Calculated properties

When wurtzite-kesterite copper zinc silicon sulfide (-0.75% biaxial strain in the (001) plane) is calculated with r2SCAN, the E_strain is 1.012 meV per atom and the mean in-plane stress (negative in compression) is -1.212 GPa.

When zinc-blende SiGe (+1.5% uniaxial strain along [110]) is calculated with MS2, the E_strain is 2.495 meV per atom and the applied uniaxial stress (σ > 0 for tension) is 2.326 GPa.

When Ag2HgGeTe4 (I-4) (-0.75% biaxial strain in the (001) plane) is calculated with r2SCAN+D3(BJ)+SOC, the E_strain is 0.422 meV per atom and the mean in-plane stress (negative in compression) is -0.285 GPa.

We ran PBEsol on wurtzite zinc sulfide (P6_3mc) (+0.75% uniaxial strain along [1-100]) and found that its E_strain is 0.260 meV per atom and its applied uniaxial stress (σ > 0 for tension) is 0.702 GPa.

We ran MACE-MPA-0 (machine-learned potential) on Sr2Fe2OS2Cl2 (I4/mmm) (+2% uniaxial strain along [001], other dimensions held) and found that its E_strain is 2.366 meV per atom and its applied uniaxial stress (σ > 0 for tension) is 1.827 GPa.

When GaN (R3m) (-0.8% biaxial strain in the (0001) plane) is calculated with PET-MAD-S 1.6 (machine-learned potential), the E_strain is 2.147 meV per atom and the mean in-plane stress (negative in compression) is -3.743 GPa.

We ran PBEsol+D3(BJ) on Mg5ZnTe6 (P-31m) (+2% uniaxial strain along [0001]) and found that its E_strain is 2.773 meV per atom and its applied uniaxial stress (σ > 0 for tension) is 1.563 GPa.

We ran LDA on ZrTeS4 (P2/m) (+1.8% shear strain between [100] and [010]) and found that its E_strain is 0.319 meV per atom and its shear stress τ is 0.256 GPa.

We ran bond-order (force field) on zinc-blende CdTe (F-43m) (+0.8% uniaxial strain along [110]) and found that its E_strain is 0.293 meV per atom and its applied uniaxial stress (σ > 0 for tension) is 0.343 GPa.

When ZnN6 (P2_1/c) (+0.5% biaxial strain in the (100) plane) is calculated with rVV10, the E_strain is 0.083 meV per atom and the mean in-plane stress (negative in compression) is 0.178 GPa.

When Ca3GaO (Pm-3m) (-1.6% biaxial strain in the (001) plane) is calculated with TM (remark: doubtful: the k-mesh, or the interpolation on it, may be too coarse), the E_strain is 4.468 meV per atom and the mean in-plane stress (negative in compression) is -1.690 GPa.

When 3R-gallium selenide (+1% uniaxial strain along [1-100]) is calculated with SevenNet-l3i5+D3(BJ) (machine-learned potential), the E_strain is 0.514 meV per atom and the applied uniaxial stress (σ > 0 for tension) is 0.671 GPa.

When AlGaNP (P1) (+2.25% uniaxial strain along [100], other dimensions held) is calculated with PBEsol, the E_strain is 3.976 meV per atom and the applied uniaxial stress (σ > 0 for tension) is 3.801 GPa.

We ran r2SCAN on KLi2SbS4 (I-42m) (+4.5% shear strain between [110] and [001]) and found that its E_strain is 2.457 meV per atom and its shear stress τ is 0.725 GPa.

When PtNi5 (P-6m2) (-1.5% biaxial strain in the (0001) plane) is calculated with HSEsol (remark: doubtful), the E_strain is 64.68 meV per atom and the mean in-plane stress (negative in compression) is -1.954 GPa.

When BC8 silicon (+0.5% biaxial strain in the (110) plane) is calculated with r2SCAN, the E_strain is 0.583 meV per atom and the mean in-plane stress (negative in compression) is 1.047 GPa.

We ran r2SCAN+D3(BJ) on ZnHfN2 (I-42d) (+2.4% biaxial strain in the (001) plane, other dimensions held) and found that its E_strain is 14.65 meV per atom and its mean in-plane stress (negative in compression) is 6.990 GPa.

When Cu3AgCl4 (I-42m) (+0.8% biaxial strain in the (001) plane) is calculated with LDA, the E_strain is 0.186 meV per atom and the mean in-plane stress (negative in compression) is 0.194 GPa.

We ran PET-MAD-S 1.6 (machine-learned potential) on ScAlCO (P6_3mc) (-0.8% uniaxial strain along [1-100]) and found that its E_strain is 0.644 meV per atom and its applied uniaxial stress (σ > 0 for tension) is -2.323 GPa.

We ran SevenNet-0 (machine-learned potential) on Rb2CdF4 (I4/mmm) (+0.8% biaxial strain in the (001) plane) and found that its E_strain is 0.504 meV per atom and its mean in-plane stress (negative in compression) is 0.491 GPa.

We ran GFN1-xTB (tight binding) on GaAl4P5 (I-4) (-0.5% biaxial strain in the (110) plane) and found that its E_strain is 0.393 meV per atom and its mean in-plane stress (negative in compression) is -0.612 GPa.

We ran PBEsol on Ba2HfSe4 (I4/mmm) (+1.5% biaxial strain in the (001) plane, other dimensions held) and found that its E_strain is 4.883 meV per atom and its mean in-plane stress (negative in compression) is 1.846 GPa.

When wurtzite indium nitride (P6_3mc) (-1.6% uniaxial strain along [11-20]) is calculated with vdW-DF2, the E_strain is 1.987 meV per atom and the applied uniaxial stress (σ > 0 for tension) is -2.252 GPa.

When cooperite (platinum(II) sulfide) (+1.5% shear strain between [001] and [100]) is calculated with LAK, the E_strain is 0.585 meV per atom and the shear stress τ is 0.483 GPa.